Calculated properties

Crystal	Space group	Case	Theory	Result
Mg2C3	Pnnm	(001) surface, 3.7 Å film	MS-PBEl	CBM depth below vacuum 1.9 eV
Cs2NaLiTe2	P-4m2	-	r2SCAN	cell volume per atom 38 Å³ per atom